amorphous gallium zinc oxide with an atomic Ga:Zn ratio of 1:5, Zn atom (neighbours O at 1.86, 1.93 and 1.96 Å; nearest metal Ga at 2.52 Å; 2.68 Å from the defect) at an O vacancy holding one H (charge 0; as H on metal; the missing O was bonded to 1 Ga and 3 Zn; nearest metals Ga at 1.7 Å, Zn at 2.2 Å, Zn at 2.3 Å, Zn at 2.7 Å and Zn at 3.3 Å); r2SCAN (remark: a learned potential made the glass; it may ionize in a larger cell; this form is never the stable one in HSE06); net s spin on the atom (in its PAW sphere) 0.028 electrons; net p spin on the atom (in its PAW sphere) 0.051 electrons; net d spin on the atom (in its PAW sphere) 0.027 electrons